Relaxed structures from a DFT study of an O vacancy near the interface of Al2O3 on GaN(0001)

They can include metastable forms and reference structures, such as a clean host or a free molecule. Learned potentials proposed many of the starting structures, and made any amorphous part.

A reaction's end (Al52Ga75H6N75O78, charge +2), relaxed in r2SCAN:
286
Lattice="11.4785 0 0 -0.4415 11.47 0 -0.3313 -0.3754 23.6772" pbc="T T T"
N 7.858 5.487 0.045
N 0.796 10.072 0.031
N 8.74 2.442 0.12
N 2.53 3.996 0.094
N 4.742 6.253 0.142
N 6.538 0.164 0.234
N 0.336 1.677 0.196
N 10.954 4.777 0.157
N 6.952 8.547 0.151
N 3.902 9.357 0.201
N 1.682 7.051 0.261
N 10.039 7.827 0.312
N 9.152 10.868 0.291
Ga 5.16 1.476 0.679
Ga 2.159 2.182 0.708
Ga 7.358 3.725 0.683
Ga 10.473 2.995 0.783
Ga 4.315 4.463 0.755
Ga 1.228 5.233 0.818
Ga 9.572 5.996 0.821
Ga 6.544 6.742 0.768
Ga 3.481 7.559 0.82
Ga 0.341 8.346 0.842
Ga 5.667 9.823 0.836
Ga 2.541 10.618 0.756
Ga 10.964 11.326 0.797
Ga 8.299 0.719 0.857
Ga 8.672 9.071 0.899
N 5.182 1.443 2.668
N 2.111 2.2 2.679
N 10.498 2.968 2.732
N 7.392 3.727 2.681
N 4.306 4.49 2.717
N 6.522 6.785 2.73
N 2.536 10.622 2.716
N 10.95 11.372 2.74
N 8.283 0.69 2.784
N 1.226 5.261 2.757
N 9.606 6.013 2.766
N 3.435 7.56 2.757
N 0.352 8.329 2.775
N 8.715 9.089 2.818
N 5.643 9.856 2.77
Ga 3.43 0.936 3.345
Ga 5.636 3.215 3.336
Ga 6.503 0.186 3.369
Ga 0.351 1.695 3.358
Ga 8.721 2.483 3.372
Ga 2.548 3.975 3.363
Ga 10.938 4.747 3.388
Ga 7.832 5.498 3.362
Ga 4.758 6.271 3.361
Ga 1.671 7.043 3.395
Ga 10.054 7.803 3.39
Ga 6.948 8.566 3.407
Ga 3.864 9.355 3.372
Ga 0.791 10.111 3.403
Ga 9.175 10.884 3.397
N 6.508 0.189 5.323
N 3.421 0.942 5.312
N 0.344 1.698 5.321
N 8.73 2.475 5.334
N 5.636 3.229 5.303
N 2.537 3.988 5.328
N 10.936 4.753 5.346
N 7.838 5.52 5.318
N 4.751 6.293 5.319
N 1.658 7.046 5.345
N 10.057 7.813 5.342
N 3.859 9.361 5.328
N 0.779 10.111 5.35
N 9.176 10.888 5.348
N 6.957 8.593 5.353
Ga 4.31 4.504 5.928
Ga 6.522 6.801 5.945
Ga 3.423 7.572 5.946
Ga 11.383 -0.079 5.979
Ga 8.278 0.686 5.956
Ga 5.182 1.455 5.951
Ga 2.1 2.207 5.967
Ga 10.501 2.968 5.967
Ga 7.397 3.743 5.951
Ga 1.218 5.266 5.979
Ga 9.602 6.031 5.953
Ga 0.339 8.325 5.979
Ga 8.739 9.097 5.963
Ga 5.625 9.877 5.953
Ga 2.539 10.635 5.968
N -0.084 -0.081 7.942
N 8.275 0.68 7.92
N 5.172 1.468 7.915
N 2.092 2.214 7.944
N 10.505 2.963 7.939
N 7.402 3.751 7.915
N 4.307 4.521 7.888
N 9.596 6.036 7.909
N 6.529 6.827 7.896
N 3.413 7.585 7.903
N 0.34 8.324 7.939
N 8.757 9.104 7.919
N 5.62 9.899 7.909
N 2.526 10.646 7.929
N 1.206 5.271 7.962
Ga 8.726 2.459 8.523
Ga 5.627 3.25 8.511
Ga 2.558 3.998 8.531
Ga 7.835 5.546 8.537
Ga 4.757 6.318 8.477
Ga 6.969 8.633 8.492
Ga 3.855 9.373 8.525
Ga 6.501 0.211 8.558
Ga 3.419 0.946 8.568
Ga 0.338 1.683 8.594
Ga 10.889 4.765 8.554
Ga 1.665 7.067 8.566
Ga 10.057 7.802 8.564
Ga 0.778 10.097 8.588
Ga 9.183 10.894 8.553
N 4.766 6.346 10.408
N 6.981 8.692 10.428
N 6.468 0.267 10.54
N 8.727 2.462 10.48
N 5.627 3.28 10.48
N 2.582 4.002 10.518
N 10.846 4.768 10.537
N 7.803 5.553 10.512
N 10.06 7.778 10.528
N 3.842 9.391 10.472
N 9.207 10.917 10.506
N 3.4 0.958 10.557
N 0.335 1.665 10.612
N 1.678 7.042 10.57
N 0.787 10.049 10.562
Ga 7.414 3.745 11.015
Ga 1.187 5.235 10.997
Ga 6.502 6.897 11.035
Ga 8.766 9.137 11.049
Ga 5.135 1.547 11.148
Ga 2.096 2.237 11.142
Ga 10.464 2.957 11.088
Ga 4.353 4.601 11.054
Ga 3.469 7.608 11.08
Ga 5.618 9.921 11.059
Ga 8.277 0.677 11.172
Ga 0.328 8.269 11.225
Ga 2.526 10.623 11.166
Ga -0.083 -0.166 11.258
Ga 9.518 6.056 11.256
H 8.321 0.635 12.71
O 0.975 4.988 12.83
O 6.575 7.415 12.796
O 7.397 3.396 12.909
O 4.752 4.84 12.929
O 3.839 7.54 12.887
O 9.069 9.037 12.889
O 5.317 9.946 12.884
O 4.758 2.166 13.025
O 2.556 10.887 13.049
O 1.899 2.407 13.076
O 10.436 2.966 13.07
O 8.98 6.201 13.115
O -0.254 10.819 13.078
O 0.227 7.943 13.163
Al 5.769 3.545 13.633
Al 8.117 7.753 13.615
Al 0.575 3.47 13.711
Al 5.305 8.337 13.801
Al 8.829 2.931 13.87
Al 3.982 6.121 13.92
Al 0.793 6.413 13.89
Al 4.117 10.745 13.937
Al 10.57 9.292 13.998
Al 3.327 2.248 14.122
Al 1.576 -0.177 14.249
O 2.379 6.072 14.684
O 8.614 1.383 14.759
O 11.043 5.58 14.843
O 5.565 0.398 14.882
Al 9.264 5.841 14.887
O 6.957 8.624 14.852
O 5.131 6.838 14.998
O 4.17 9.329 14.991
O 3.119 0.77 15.125
O 0.42 1.032 15.063
O 3.619 3.723 15.121
O 9.499 7.762 15.136
O 8.969 4.041 15.197
O 0.722 9.833 15.24
O 9.493 10.309 15.164
Al 10.172 0.55 15.312
O 6.173 3.466 15.348
Al 7.125 0.777 15.528
O 0.985 3.575 15.496
O 7.571 5.978 15.713
Al 8.111 9.492 15.912
Al 2.363 4.826 15.989
Al 6.475 7.315 16.132
Al 4.562 0.762 16.439
Al 7.48 4.287 16.383
Al -0.303 4.797 16.469
Al 4.743 3.768 16.649
O 7.327 10.919 16.551
Al 0.55 1.959 16.681
H 2.396 8.375 16.733
Al 3.974 9.085 16.684
O 10.303 1.319 16.86
O 1.083 5.807 16.896
Al 0.924 9.34 16.884
O 6.328 1.374 17.011
O 9.807 5.819 17.044
Al 9.572 7.563 17.104
O 7.931 8.232 17.153
O 4.03 2.235 17.275
O 5.239 7.989 17.315
O 3.406 4.828 17.422
O 10.809 8.81 17.433
O 3.985 10.718 17.409
O -0.198 3.422 17.612
O 6.076 4.566 17.552
O 8.566 3.789 17.794
H 1.317 6.151 17.784
Al 7.224 0.318 18.047
O 1.54 1.292 17.987
Al 9.622 2.42 18.067
O 1.576 9.854 18.465
O 8.52 1.159 18.773
Al 9.084 5.301 18.753
Al 3.374 2.31 18.917
Al 5.057 7.645 19.047
O 9.706 7.242 19.057
Al 1.539 -0.018 19.212
Al 10.262 9.24 19.16
O 5.906 10.788 19.203
O 2.097 3.573 19.322
Al 5.919 4.653 19.34
Al 2.994 5.186 19.29
O 1.661 6.589 19.307
O 3.714 8.791 19.302
O 8.677 10.092 19.34
Al 4.089 10.642 19.345
O -0.618 10.961 19.294
O 4.631 6.002 19.437
Al 0.281 3.436 19.481
O 10.71 4.941 19.526
O 3.392 0.598 19.575
O 10.602 2.106 19.578
Al 1.946 8.41 19.644
Al 9.868 0.438 19.706
O 4.789 3.27 19.693
O 7.596 5.19 19.777
Al -0.211 6.642 19.885
O 6.479 8.079 19.914
Al 7.101 9.668 19.855
O 0.15 8.465 20.084
O 1.592 -0.306 21.127
O 6.735 2.081 21.341
O 3.029 5.1 21.255
O 3.969 10.585 21.287
O 9.308 0.589 21.426
O 0.541 3.612 21.353
O 5.807 4.768 21.491
O 2.062 8.605 21.453
O 3.411 2.259 21.577
Al 5.234 2.91 21.586
O 8.979 3.831 21.615
O 10.792 6.315 21.609
O 7.228 9.741 21.623
Al 3.168 0.441 21.687
Al 7.623 5.119 21.692
O 8.016 6.921 21.742
O 4.817 7.638 21.723
O 10.025 9.244 21.712
Al 0.491 9.57 21.773
Al 8.35 2.109 21.91
Al 2.244 3.619 21.889
Al 4.453 5.886 21.949
Al 6.62 8.056 21.893
Al 10.61 4.505 21.965
Al 3.666 8.99 22.039
Al 9.618 7.52 22.171
Al 8.751 10.448 22.156
H 6.249 -0.24 22.89
H -0.021 1.287 22.852
H 1.343 6.697 22.919
N 3.094 0.493 23.655
N 5.263 2.859 23.652

A reaction's end (Al52Ga75H6N75O78, charge +2), relaxed in r2SCAN:
286
Lattice="11.4785 0 0 -0.4415 11.47 0 -0.3313 -0.3754 23.6772" pbc="T T T"
N 7.88 5.507 0.038
N 0.809 10.107 0.044
N 8.763 2.46 0.105
N 2.543 4.014 0.058
N 10.973 4.796 0.124
N 6.551 0.179 0.239
N 0.348 1.701 0.197
N 4.761 6.275 0.182
N 6.971 8.564 0.163
N 3.914 9.375 0.232
N 1.697 7.074 0.264
N 10.058 7.85 0.296
N 9.181 10.903 0.274
Ga 5.175 1.493 0.684
Ga 2.162 2.218 0.718
Ga 7.376 3.746 0.68
Ga 10.489 3.021 0.782
Ga 4.323 4.475 0.754
Ga 1.243 5.251 0.807
Ga 9.594 6.015 0.812
Ga 6.57 6.757 0.789
Ga 3.49 7.575 0.849
Ga 0.355 8.368 0.847
Ga 2.551 10.64 0.779
Ga 10.981 11.354 0.817
Ga 8.315 0.738 0.855
Ga 8.695 9.098 0.894
Ga 5.684 9.839 0.856
N 5.187 1.45 2.666
N 2.113 2.213 2.68
N 10.503 2.981 2.728
N 7.398 3.736 2.672
N 4.309 4.495 2.713
N 1.232 5.27 2.747
N 6.534 6.793 2.742
N 2.54 10.631 2.728
N 8.291 0.698 2.779
N 9.615 6.024 2.757
N 3.439 7.568 2.776
N 0.355 8.339 2.777
N 8.723 9.1 2.813
N 5.652 9.862 2.782
N 10.955 11.382 2.751
Ga 5.642 3.223 3.338
Ga 6.51 0.194 3.378
Ga 3.433 0.947 3.353
Ga 0.353 1.706 3.369
Ga 8.726 2.491 3.376
Ga 2.551 3.985 3.371
Ga 10.944 4.758 3.393
Ga 7.842 5.504 3.369
Ga 4.766 6.276 3.37
Ga 1.671 7.05 3.405
Ga 10.058 7.812 3.4
Ga 6.958 8.574 3.42
Ga 3.871 9.364 3.389
Ga 0.793 10.118 3.418
Ga 9.178 10.891 3.409
N 6.508 0.184 5.327
N 3.415 0.937 5.31
N 0.336 1.693 5.325
N 8.727 2.473 5.332
N 5.635 3.227 5.299
N 2.531 3.986 5.33
N 10.931 4.753 5.346
N 7.836 5.518 5.322
N 4.75 6.29 5.324
N 3.858 9.359 5.338
N 1.652 7.045 5.351
N 10.049 7.811 5.351
N 6.954 8.589 5.362
N 0.771 10.105 5.359
N 9.17 10.881 5.354
Ga 4.308 4.5 5.933
Ga 11.374 -0.086 5.995
Ga 8.277 0.684 5.967
Ga 5.176 1.451 5.95
Ga 2.092 2.2 5.973
Ga 10.495 2.965 5.976
Ga 7.394 3.74 5.96
Ga 1.212 5.263 5.988
Ga 9.597 6.026 5.971
Ga 6.519 6.796 5.963
Ga 3.42 7.568 5.955
Ga 0.33 8.319 5.998
Ga 8.73 9.092 5.985
Ga 5.624 9.873 5.972
Ga 2.532 10.629 5.978
N 8.273 0.669 7.924
N 5.155 1.451 7.901
N 2.075 2.189 7.939
N 10.495 2.95 7.938
N 7.39 3.739 7.918
N 4.298 4.51 7.883
N 9.579 6.02 7.926
N 6.517 6.814 7.915
N 3.403 7.573 7.909
N 8.732 9.086 7.94
N 5.61 9.885 7.929
N 2.508 10.622 7.93
N -0.107 -0.107 7.954
N 1.194 5.26 7.964
N 0.32 8.305 7.958
Ga 8.716 2.451 8.539
Ga 5.613 3.227 8.513
Ga 2.548 3.974 8.519
Ga 4.742 6.303 8.49
Ga 6.949 8.614 8.535
Ga 3.838 9.36 8.539
Ga 6.494 0.213 8.556
Ga 3.408 0.921 8.572
Ga 0.318 1.659 8.605
Ga 10.878 4.746 8.566
Ga 7.817 5.527 8.568
Ga 1.658 7.052 8.577
Ga 10.031 7.787 8.59
Ga 0.762 10.08 8.607
Ga 9.161 10.871 8.585
N 4.739 6.326 10.424
N 6.465 0.278 10.516
N 3.382 0.903 10.539
N 8.714 2.454 10.483
N 5.598 3.242 10.459
N 2.571 3.963 10.481
N 10.841 4.737 10.546
N 7.775 5.532 10.546
N 6.931 8.664 10.486
N 3.817 9.375 10.492
N 9.161 10.866 10.543
N 0.302 1.612 10.605
N 1.678 7.021 10.583
N 10.015 7.753 10.552
N 0.76 10.013 10.581
Ga 4.336 4.556 11.028
Ga 1.192 5.197 10.975
Ga 5.586 9.962 11.038
Ga 2.085 2.189 11.122
Ga 10.453 2.92 11.117
Ga 7.367 3.71 11.054
Ga 6.466 6.864 11.081
Ga 3.464 7.595 11.103
Ga 8.715 9.094 11.129
Ga 8.257 0.678 11.187
Ga 5.103 1.517 11.187
Ga 0.295 8.224 11.226
Ga 2.493 10.6 11.198
Ga 9.51 6.011 11.272
Ga -0.567 11.25 11.276
H 8.337 0.669 12.728
O 1.046 4.95 12.803
O 7.295 3.315 12.886
O 4.776 4.803 12.881
O 6.488 7.349 12.888
O 3.935 7.577 12.939
O 5.259 10.152 12.865
O 4.701 1.932 13.021
O 1.851 2.367 12.958
O 8.927 8.901 12.983
O 10.409 2.935 13.091
O 0.125 7.785 13.107
O -0.397 10.623 13.091
O 2.457 10.785 13.108
O 9.022 6.077 13.156
Al 5.57 3.366 13.717
Al 0.574 3.471 13.719
Al 8.059 7.543 13.714
Al 5.291 8.571 13.704
Al 8.754 2.886 13.866
Al 4.039 6.072 13.878
Al 0.819 6.34 13.857
Al 10.459 9.089 14.047
Al 4.038 11.014 14.003
Al 1.004 10.968 14.238
Al 2.961 2.327 14.363
O 2.41 6.214 14.619
O 8.594 1.323 14.842
O -0.241 5.304 14.883
Al 9.414 5.7 14.923
O 6.804 8.497 14.931
O 4.109 3.592 14.973
O 4.311 9.463 15.016
O 5.599 0.433 15.079
O 9.581 7.637 15.122
O 0.624 9.433 15.143
O 0.473 0.664 15.185
O 3.205 0.719 15.183
O 1.443 3.061 15.243
O 6.574 3.097 15.226
O 8.966 4.003 15.172
O 9.293 10.279 15.339
Al 10.18 0.509 15.363
O 4.764 6.535 15.439
Al 6.95 1.395 15.514
O 7.519 5.938 15.581
Al 7.904 9.463 15.999
Al 6.372 7.15 16.192
Al 7.474 4.263 16.285
Al 2.866 6.644 16.285
Al 4.503 0.942 16.527
Al 0.723 2.049 16.575
H 2.749 8.287 16.628
Al 5.045 9.714 16.572
O 10.41 1.677 16.669
Al 4.351 4.048 16.683
Al 0.074 5.261 16.651
O 0.99 6.813 16.739
Al 0.878 8.662 16.696
O 6.721 10.506 16.778
O 9.866 5.834 16.982
Al 9.573 7.572 17.067
O 7.915 8.095 17.129
O 6.287 1.468 17.178
O 3.908 2.437 17.338
O 5.946 4.606 17.375
O 3.195 5.263 17.386
O 5.328 8.125 17.368
O 10.737 8.855 17.413
O 0.28 3.727 17.473
O 4.041 10.843 17.528
O 8.524 3.848 17.761
H 2.523 10.048 17.815
Al 9.54 2.453 17.941
O 1.532 1.381 18.039
Al 7.131 0.293 18.073
O 1.651 9.781 18.214
O 8.61 1.035 18.513
Al 9.107 5.346 18.724
O 9.722 7.236 19.045
Al 3.433 2.368 19.056
Al 5.054 7.73 19.075
Al 10.282 9.274 19.1
Al 1.551 0.035 19.162
Al 5.929 4.691 19.223
O -0.578 10.994 19.214
Al 0.364 3.493 19.332
Al 2.948 5.33 19.338
O 8.71 10.103 19.336
O 10.579 2.216 19.379
O 2.209 3.665 19.383
O 4.653 6.05 19.383
O 1.674 6.627 19.44
O 3.72 8.871 19.445
O 5.942 10.871 19.388
O 10.746 4.973 19.45
Al 4.163 10.701 19.517
Al 9.92 0.489 19.614
O 3.399 0.59 19.564
O 4.902 3.287 19.697
O 7.578 5.229 19.711
Al 1.985 8.382 19.729
Al -0.182 6.674 19.852
Al 7.154 9.699 19.908
O 6.479 8.137 19.951
O 0.197 8.546 20.004
O 1.604 -0.293 21.085
O 9.361 0.641 21.341
O 6.781 2.097 21.323
O 0.551 3.616 21.279
O 3.069 5.159 21.286
O 3.971 10.641 21.384
O 3.427 2.281 21.503
O 5.83 4.811 21.522
O 2.049 8.634 21.516
Al 5.298 2.958 21.586
O 8.995 3.87 21.571
O 10.814 6.341 21.57
Al 3.149 0.476 21.737
Al 7.631 5.151 21.673
O 8.037 6.943 21.723
O 4.829 7.662 21.749
O 10.078 9.269 21.701
O 7.298 9.759 21.66
Al 2.255 3.657 21.84
Al 0.497 9.61 21.794
Al 8.388 2.147 21.903
Al 10.641 4.52 21.924
Al 6.643 8.082 21.918
Al 4.487 5.91 22.008
Al 3.671 9.007 22.079
Al 8.818 10.501 22.138
Al 9.642 7.54 22.156
H 6.259 -0.23 22.896
H -0.006 1.312 22.853
H 1.369 6.726 22.922
N 5.278 2.874 23.635
N 3.091 0.526 23.667

A reaction's end (Al52Ga75H6N75O78, charge +2), relaxed in r2SCAN:
286
Lattice="11.4785 0 0 -0.4415 11.47 0 -0.3313 -0.3754 23.6772" pbc="T T T"
N 7.87 5.505 0.047
N 0.799 10.1 0.049
N 8.75 2.461 0.122
N 2.538 4.012 0.058
N 10.963 4.791 0.137
N 6.539 0.178 0.237
N 0.338 1.697 0.2
N 4.75 6.272 0.192
N 6.961 8.56 0.167
N 3.899 9.372 0.197
N 1.685 7.071 0.264
N 10.044 7.845 0.312
N 9.163 10.905 0.293
Ga 5.159 1.488 0.67
Ga 2.156 2.21 0.706
Ga 7.364 3.745 0.685
Ga 10.481 3.016 0.788
Ga 4.314 4.473 0.758
Ga 1.236 5.248 0.806
Ga 9.584 6.012 0.819
Ga 6.56 6.757 0.79
Ga 3.479 7.582 0.838
Ga 0.345 8.367 0.848
Ga 5.664 9.834 0.836
Ga 2.546 10.638 0.757
Ga 10.972 11.348 0.815
Ga 8.299 0.737 0.863
Ga 8.681 9.098 0.898
N 5.18 1.451 2.663
N 2.109 2.212 2.677
N 10.499 2.98 2.735
N 7.392 3.736 2.68
N 4.304 4.494 2.72
N 1.229 5.269 2.75
N 6.528 6.793 2.747
N 2.537 10.632 2.719
N 8.283 0.699 2.789
N 9.609 6.022 2.767
N 3.433 7.57 2.772
N 0.351 8.338 2.782
N 8.717 9.1 2.82
N 5.642 9.862 2.773
N 10.952 11.382 2.754
Ga 3.428 0.945 3.345
Ga 5.636 3.221 3.337
Ga 6.501 0.192 3.371
Ga 0.351 1.704 3.366
Ga 8.722 2.492 3.376
Ga 2.546 3.983 3.368
Ga 10.941 4.758 3.393
Ga 7.837 5.505 3.371
Ga 4.759 6.278 3.366
Ga 1.668 7.05 3.402
Ga 10.053 7.812 3.399
Ga 6.95 8.575 3.414
Ga 3.864 9.365 3.381
Ga 0.792 10.119 3.413
Ga 9.175 10.891 3.406
N 6.507 0.184 5.327
N 3.415 0.939 5.31
N 0.339 1.694 5.327
N 8.729 2.476 5.335
N 5.634 3.228 5.303
N 2.532 3.987 5.333
N 7.836 5.52 5.327
N 4.749 6.293 5.326
N 3.855 9.36 5.337
N 10.933 4.754 5.351
N 1.653 7.047 5.354
N 10.05 7.813 5.354
N 6.954 8.59 5.361
N 0.774 10.108 5.361
N 9.175 10.882 5.356
Ga 5.176 1.451 5.945
Ga 4.307 4.503 5.93
Ga 11.379 -0.083 5.994
Ga 8.282 0.685 5.955
Ga 2.094 2.202 5.971
Ga 10.5 2.966 5.975
Ga 7.396 3.741 5.957
Ga 1.214 5.266 5.987
Ga 9.598 6.028 5.968
Ga 6.519 6.799 5.959
Ga 3.42 7.571 5.954
Ga 0.331 8.323 5.994
Ga 8.73 9.094 5.981
Ga 5.623 9.87 5.962
Ga 2.534 10.632 5.977
N 8.287 0.672 7.913
N 5.161 1.452 7.904
N 2.082 2.195 7.943
N 10.506 2.951 7.943
N 7.397 3.742 7.919
N 4.303 4.514 7.888
N 9.585 6.024 7.926
N 6.522 6.816 7.917
N 3.409 7.578 7.915
N 8.737 9.089 7.941
N 5.612 9.88 7.922
N 2.516 10.63 7.939
N -0.096 -0.099 7.96
N 1.2 5.266 7.969
N 0.326 8.312 7.96
Ga 6.51 0.204 8.523
Ga 8.725 2.453 8.532
Ga 5.621 3.232 8.501
Ga 2.551 3.979 8.521
Ga 4.748 6.308 8.49
Ga 6.954 8.617 8.53
Ga 3.843 9.364 8.543
Ga 3.41 0.931 8.575
Ga 0.331 1.666 8.616
Ga 10.883 4.75 8.562
Ga 7.825 5.532 8.562
Ga 1.662 7.06 8.576
Ga 10.038 7.79 8.589
Ga 0.77 10.085 8.608
Ga 9.171 10.874 8.576
N 4.751 6.331 10.433
N 6.5 0.257 10.475
N 8.726 2.456 10.479
N 5.611 3.245 10.457
N 2.575 3.975 10.489
N 10.847 4.741 10.54
N 7.787 5.538 10.543
N 6.937 8.67 10.488
N 3.824 9.382 10.507
N 9.179 10.87 10.536
N 3.399 0.927 10.558
N 0.328 1.624 10.634
N 1.683 7.036 10.585
N 10.026 7.757 10.554
N 0.774 10.023 10.589
Ga 7.384 3.72 11.047
Ga 4.343 4.56 11.019
Ga 1.195 5.214 10.968
Ga 5.595 9.968 11.041
Ga 5.166 1.495 11.102
Ga 10.463 2.929 11.118
Ga 6.483 6.869 11.078
Ga 3.469 7.596 11.109
Ga 8.726 9.1 11.122
Ga 8.277 0.678 11.171
Ga 2.102 2.215 11.174
Ga 0.299 8.237 11.233
Ga 2.501 10.617 11.204
Ga 9.522 6.013 11.276
Ga -0.556 11.258 11.273
H 8.315 0.661 12.713
O 1.015 5.012 12.793
O 7.301 3.329 12.877
O 4.771 4.734 12.882
O 6.51 7.37 12.89
O 5.226 10.204 12.881
O 4.96 1.683 13.026
O 1.899 2.489 13.021
O 3.957 7.556 12.953
O 8.928 8.912 12.972
O 10.401 2.955 13.09
O 0.134 7.83 13.13
O -0.391 10.621 13.089
O 2.472 10.901 13.12
O 9.037 6.074 13.157
Al 5.312 8.591 13.65
Al 5.596 3.3 13.708
Al 0.515 3.574 13.744
Al 8.087 7.545 13.716
Al 4.539 -0.002 13.805
Al 8.743 2.877 13.863
Al 4.062 6.034 13.899
Al 0.813 6.381 13.875
Al 10.444 9.104 14.064
Al 0.992 10.958 14.222
Al 2.81 2.459 14.552
O 2.414 6.204 14.615
O 8.618 1.298 14.81
O -0.24 5.293 14.874
O 6.763 8.582 14.936
O 4.107 3.615 14.975
Al 9.394 5.697 14.95
O 4.248 9.357 15.04
O 9.535 7.654 15.108
O 5.686 0.182 15.19
O 0.509 0.707 15.157
O 3.352 0.885 15.165
O 6.571 3.004 15.211
O 8.941 3.994 15.167
O 0.67 9.466 15.192
Al 10.209 0.512 15.34
O 1.34 3.145 15.309
H 3.459 8.856 15.321
O 9.349 10.275 15.294
Al 6.995 1.299 15.54
O 4.772 6.515 15.455
O 7.488 5.935 15.56
Al 7.979 9.45 16
Al 6.364 7.188 16.187
Al 7.45 4.24 16.276
Al 2.809 6.618 16.303
Al 5.184 9.868 16.518
Al 4.536 0.964 16.597
Al 0.673 2.057 16.626
H 2.801 8.253 16.58
O 10.382 1.647 16.68
Al 4.35 4.063 16.706
Al 0.073 5.268 16.662
O 0.97 6.851 16.734
Al 0.872 8.777 16.819
O 6.887 10.575 16.811
O 9.856 5.815 16.929
Al 9.549 7.538 17.132
O 7.895 8.068 17.107
O 6.318 1.486 17.185
O 5.35 8.226 17.332
O 3.911 2.462 17.371
O 5.946 4.587 17.372
O 3.157 5.245 17.382
O 10.654 8.873 17.408
O 0.234 3.726 17.504
O 4.148 10.89 17.528
O 8.519 3.846 17.753
O 1.54 1.321 17.974
Al 9.548 2.463 17.965
Al 7.144 0.328 18.138
O 1.55 9.676 18.302
O 8.606 1.082 18.591
Al 9.087 5.324 18.741
Al 1.596 -0.085 19.043
O 9.674 7.152 19.006
Al 5.048 7.756 19.028
Al 3.438 2.368 19.104
Al 10.298 9.347 19.094
Al 5.914 4.699 19.229
O -0.586 11.037 19.206
O 4.643 6.06 19.336
O 10.596 2.225 19.396
Al 0.357 3.507 19.371
O 2.198 3.666 19.387
Al 2.92 5.354 19.351
O 1.63 6.635 19.426
O 8.708 10.109 19.373
Al 4.124 10.662 19.435
O 5.934 10.867 19.402
O 3.39 0.582 19.546
O 10.723 4.957 19.473
O 3.716 8.844 19.458
Al 9.932 0.519 19.658
O 4.911 3.288 19.711
O 7.563 5.205 19.723
Al 1.922 8.435 19.656
Al -0.219 6.669 19.867
O 6.469 8.13 19.941
Al 7.141 9.697 19.918
O 0.091 8.503 20.055
O 1.593 -0.329 21.071
O 6.773 2.092 21.34
O 0.545 3.628 21.298
O 3.064 5.164 21.282
O 9.36 0.649 21.376
O 3.956 10.63 21.351
O 3.414 2.278 21.475
O 5.816 4.816 21.531
O 2.016 8.616 21.478
Al 5.293 2.957 21.591
O 8.982 3.864 21.587
O 10.777 6.329 21.586
Al 3.13 0.449 21.687
Al 7.618 5.149 21.68
O 8.022 6.94 21.729
O 7.276 9.755 21.672
Al 2.252 3.657 21.84
O 4.824 7.65 21.757
O 10.049 9.277 21.755
Al 0.479 9.595 21.788
Al 8.377 2.146 21.922
Al 10.623 4.52 21.938
Al 6.624 8.076 21.914
Al 4.477 5.913 22.019
Al 3.643 8.996 22.021
Al 9.624 7.545 22.171
Al 8.793 10.5 22.155
H 6.249 -0.23 22.894
H -0.019 1.304 22.856
H 1.355 6.73 22.921
N 3.082 0.525 23.646
N 5.266 2.874 23.639
